Simulation summary

r²SCAN predicts that Si substituting for As (site 4 of 4) in Ga7AlP4As4 (P3m1) (1 in 12) has a lattice constant a of 3.911 Å, a lattice constant c of 25.92 Å, a mean distance from the doped site to its 4 nearest neighbours of 2.385 Å and a change in volume per atom of -0.155 %.
AM05+SOC gives B2 Cr1 Mg2 Mn1 Y4 (I4/mmm) a magnetic moment of 0.45 μB/atom.
BEEF-vdW gives Co2 O3 Sr1 (Cmmm) a density of states within about 0.4 eV of the Fermi level of 0.843 states/eV per atom, a spin polarisation near the Fermi level of -70.12 % and a largest spin moment on one atom of 1.421 μB.
r²SCAN predicts that Cr1 V5 (Cmmm) has a density of states within about 0.4 eV of the Fermi level of 1.308 states/eV per atom.
HSE predicts that a neutral Au-on-Zr antisite in Zr3PtNiAuZn3 (P3) (27-atom cell, from the pure elements) (remark: doubtful: it includes the strain energy of another functional's geometry) has a formation energy of 1.69 eV.
r²SCAN gives the (101) facet of tungsten hemiboride (I4/mcm) (3.6 Å slab) a surface energy of 3.37 J/m2.
GGA-PBEsol predicts that Ti2VC3 (I4/mmm) has a formation energy of -0.79 eV/atom.
r²SCAN predicts that Ba4 S3 Se5 V2 (P1) has a density of states within about 0.4 eV of the Fermi level of 0.269 states/eV per atom, a spin polarisation near the Fermi level of 99.55 %, a largest spin moment on one atom of 1.046 μB and an energy of mixing from Ba2VS4 and Ba2VSe4 in the P21/m structure of -9.359 meV/atom.